Simulation summary

With HSEsol, we obtain for Cs2HgIBr3 (P21/m, no. 11) a net magnetic moment μ of 0.00 Bohr magnetons per atom.
With RPBE, we obtain for the (0001) surface plane of hafnium niobium carbide HfNb2C2 (R-3m, no. 166) (slab: large) a RPBE ΔE_ads(*O) of -2.089 eV.
Calculations on LiCo8Ni23 intermetallic (P4/mmm, no. 123) with DFT-r2SCAN yield a net magnetic moment μ of 1.01 Bohr magnetons per atom.
Calculations on the hafnium telluride Hf2Te (C2/m, no. 12) with r2SCAN+rVV10 yield a computed bandgap of 0.00 eV.
Calculations on the (231) surface plane of CrAu4 intermetallic (I4/m, no. 87) with r2SCAN+rVV10 yield a specific surface energy of 1.47 J m⁻².
With DD-r2SCANH with spin-orbit coupling, we obtain for CuPt-ordered Ga0.5Al0.5As (R3m, no. 160) a computed bandgap of 1.73 eV.
With DFT-r2SCAN, we obtain for the (100) surface plane of Cu2C3S3 (P-1, no. 2) a specific surface energy of 0.29 J m⁻².
Calculations on the (110) surface plane of zirconium gallium silicide Zr2GaSi (Amm2, no. 38) with DFT-r2SCAN yield a work function Φ of 4.23 eV.
With DFT-r2SCAN, we obtain for the tantalum molybdenum gallium carbide TaMo3Ga2C2 (P3m1, no. 156) a bulk elastic modulus of 202 GPa.
With r2SCAN+rVV10, we obtain for a neutral missing tellurium atom (v(Te)) in bismuth indium telluride BiInTe (Pnma, no. 62) a M_tot(with vacancy) − M_tot(pristine) of 0.00 Bohr magnetons.
With DFT-r2SCAN, we obtain for Ir4Al (I4/m) a formation energy of -0.33 eV per atom.
With DFT-r2SCAN, we obtain for the (11-20) surface plane of zirconium nitride Zr3N (P6322, no. 182) a work function Φ of 3.34 eV.
With r2SCAN+rVV10, we obtain for a neutral missing palladium atom (v(Pd)) in cadmium palladium sulfide CdPd3S4 (P42/m, no. 84) (under palladium-rich conditions) an energy of formation of 2.40 eV.
With r2SCAN+rVV10, we obtain for the rubidium tantalum selenide Rb3TaSe4 (Pnma, no. 62) a ρ of 4.49 g cm⁻³, an energy relative to competing phases of -171 meV atom⁻¹ and a cohesion energy of 4.06 eV per atom.
Calculations on Hf3OsCu2 intermetallic (P4/mmm, no. 123) with DFT-r2SCAN yield a ρ of 13.99 g cm⁻³, a cohesion energy of 6.16 eV per atom and a density of states at the Fermi level of 0.597 per eV per atom.
With the study of doping limits (r2SCAN, against HSE06's band edges), we obtain for ordered CdTe0.5Se0.5 (I-42d, no. 122) a p-type Fermi-level pinning energy above the valence-band maximum of -0.15 eV and an n-type pinning energy below the CBM of -0.723 eV.